r²SCAN run on MgPt4Au (Cmmm), (131) surface finished: adsorption energy of whole CH4 in r2SCAN = -0.11 eV
r²SCAN run on orthorhombic OsY₂(001) surface (Pnma) finished: adsorption energy of whole CH4 in r2SCAN = -0.15 eV
r²SCAN run on orthorhombic PtSr₂Zn₃(111) surface (Fmmm) finished: adsorption energy of whole CH4 in r2SCAN = -0.13 eV
r²SCAN run on monoclinic hexaindium heptasulfide(102̄) surface (P2₁/m) finished: adsorption energy of whole CH4 in r2SCAN = -0.09 eV
r²SCAN run on orthorhombic CoGeSc(101) surface (Pnma) finished: adsorption energy of whole CH4 in r2SCAN = -0.21 eV
r²SCAN run on orthorhombic DyGeIr(101) surface (Pnma) finished: adsorption energy of whole CH4 in r2SCAN = -0.24 eV
r²SCAN run on monoclinic NiTa₅(201̄) surface (C2/m) finished: adsorption energy of whole CH4 in r2SCAN = -0.12 eV